Calculated properties

When TiTe3Se in Ama2 is calculated with SevenNet-l3i5 (machine-learned potential) (remark: without LO-TO splitting), the ω_max(Γ) is 223 cm⁻¹. When beta-brass (CuZn) in Pm-3m (-0.75% biaxial strain in the (111) plane) is calculated with DFT (PBEsol) (remark: without LO-TO splitting), the ω_max(Γ) is 219 cm⁻¹. When CoNi3 in I4/mmm is calculated with DFT-LDA (remark: without LO-TO splitting), the ω_max(Γ) is 300 cm⁻¹. We ran PET-OMAD-S+D3(BJ) (machine-learned potential) on AuScSe2 in P3m1 (remark: without LO-TO splitting) and found that its ω_max(Γ) is 256 cm⁻¹. We ran EAM (force field) on TiMo3W2PtCu in Pm (remark: without LO-TO splitting) and found that its ω_max(Γ) is 409 cm⁻¹. We ran PET-OMat-S+D3(BJ) (machine-learned potential) on C4Cl3CoO4Ge in R3 (remark: without LO-TO splitting) and found that its ω_max(Γ) is 2123 cm⁻¹. We ran r2SCAN+D3(BJ) on Ga2TeSe in P63mc (under biaxial strain of +0.8% in the (0001) plane) (remark: without LO-TO splitting) and found that its ω_max(Γ) is 294 cm⁻¹. When Zn3Cd5Se4Te4 in Cm is calculated with PET-OMat-S (machine-learned potential) (remark: without LO-TO splitting), the ω_max(Γ) is 190 cm⁻¹. We ran HSE06 hybrid DFT on Ca2ZnSO6 in R-3 (remark: without LO-TO splitting) and found that its ω_max(Γ) is 819 cm⁻¹. When Cd2Pb2Sb3P in C2 is calculated with PET-MAD-S 1.6 (machine-learned potential) (remark: without LO-TO splitting), the ω_max(Γ) is 272 cm⁻¹. When C6H4Br2O2Se in Pc (at 1 GPa) is calculated with CHGNet 0.3.0+D3(BJ) (machine-learned potential) (remark: without LO-TO splitting), the ω_max(Γ) is 3006 cm⁻¹. When Pb3ZnSTe3 in R3m is calculated with DFT (PBEsol) (remark: without LO-TO splitting), the ω_max(Γ) is 208 cm⁻¹. When Zn3N2 in Fmmm is calculated with DFT (PBEsol) (remark: doubtful: it relaxed to a cell whose proportions differ from the given one's by over 8%; without LO-TO splitting), the ω_max(Γ) is 668 cm⁻¹. In the lab, unstrained Se (trigonal, P3121) shows a highest zone-centre phonon of 237 cm⁻¹ (A1 Raman). When trigonal Se in P3121 ([11-20] axis strained uniaxially by +4.5%) is calculated with MACE-MPA-0+D3(BJ) (machine-learned potential) (remark: without LO-TO splitting), the ω_max(Γ) is 210 cm⁻¹. When Rb2Sc2P2S in I4/mmm is calculated with PET-MAD-S 1.6 (machine-learned potential) (remark: without LO-TO splitting), the ω_max(Γ) is 465 cm⁻¹. We ran MACE-MPA-0+D3(BJ) (machine-learned potential) on HgIn4As4Te in R3m (remark: without LO-TO splitting) and found that its ω_max(Γ) is 219 cm⁻¹. When Mo2Re2S7Te in Pm is calculated with rVV10 (remark: without LO-TO splitting), the ω_max(Γ) is 382 cm⁻¹. We ran HSE06+D3(BJ) on C8H6O2 in P21/c (remark: without LO-TO splitting) and found that its ω_max(Γ) is 3300 cm⁻¹. We ran rVV10 on C20H18 in C2 (remark: without LO-TO splitting) and found that its ω_max(Γ) is 3106 cm⁻¹. When PtSbSe in Pmn21 is calculated with PET-OMAD-S (machine-learned potential) (remark: without LO-TO splitting), the ω_max(Γ) is 201 cm⁻¹. We ran PET-OMat-S (machine-learned potential) on TiPt7 in Fm-3m (remark: without LO-TO splitting) and found that its ω_max(Γ) is 188 cm⁻¹. When BaSrAgAs in F-43m is calculated with DFT (PBEsol) (remark: without LO-TO splitting), the ω_max(Γ) is 108 cm⁻¹. As measured, unstrained As (R-3m) has a highest zone-centre phonon of 257 cm⁻¹ (A1g mode, crystalline As, Raman spectroscopy). We ran vdW-DF3-opt2 on gray As ([1-100] axis strained uniaxially by -1%) (remark: without LO-TO splitting) and found that its ω_max(Γ) is 244 cm⁻¹. When Nb2RhCo3 in R-3m is calculated with MACE-MPA-0 (machine-learned potential) (remark: without LO-TO splitting), the ω_max(Γ) is 310 cm⁻¹. When TiTaRu2Ga4 in P4mm is calculated with PET-OMat-S (machine-learned potential) (remark: without LO-TO splitting), the ω_max(Γ) is 243 cm⁻¹. When AsSeF in P63mc is calculated with r2SCAN meta-GGA (remark: without LO-TO splitting), the ω_max(Γ) is 328 cm⁻¹. We ran PET-OMat-S (machine-learned potential) on Ti2Au2AlIn in P-4m2 (remark: without LO-TO splitting) and found that its ω_max(Γ) is 281 cm⁻¹. We ran HSE06 hybrid DFT on Ba4Mg3Zn in P4/mmm (remark: without LO-TO splitting) and found that its ω_max(Γ) is 155 cm⁻¹. We ran PET-OMat-S (machine-learned potential) on NiCo4Pd in P3m1 (remark: without LO-TO splitting) and found that its ω_max(Γ) is 281 cm⁻¹. We ran PET-OMat-S (machine-learned potential) on CrSb2O6 in P42/mnm (remark: without LO-TO splitting) and found that its ω_max(Γ) is 605 cm⁻¹. When InB5PSb5 in P3m1 is calculated with PET-OMat-S (machine-learned potential) (remark: without LO-TO splitting), the ω_max(Γ) is 728 cm⁻¹. We ran HSE06+D3(BJ) on C6N6O3 in P21/c (remark: without LO-TO splitting) and found that its ω_max(Γ) is 2392 cm⁻¹.